RPBE//r2SCAN+rVV10 predicts that a neutral Sn atom on Ga's site in GaAs (001) (clean, c(4x4) beta reconstruction) (surface supercell of 1.28 nm²) (remark: r2SCAN+rVV10 missed its lab check) has a segregation energy from the ninth atomic layer to the third atomic layer (negative if favourable) of -0.57 eV, a segregation energy from the ninth atomic layer to the fifth atomic layer (negative if favourable) of -0.25 eV and a segregation energy from the ninth atomic layer to the seventh atomic layer (negative if favourable) of -0.08 eV. r2SCAN+rVV10 gives a neutral Be atom on Ga's site in GaAs (001) (clean, c(4x4) beta reconstruction) (surface supercell of 1.28 nm²) (remark: this method missed its lab check) a segregation energy from the ninth atomic layer to the third atomic layer (negative if favourable) of -0.19 eV, a segregation energy from the ninth atomic layer to the fifth atomic layer (negative if favourable) of 0.03 eV and a segregation energy from the ninth atomic layer to the seventh atomic layer (negative if favourable) of 0.03 eV.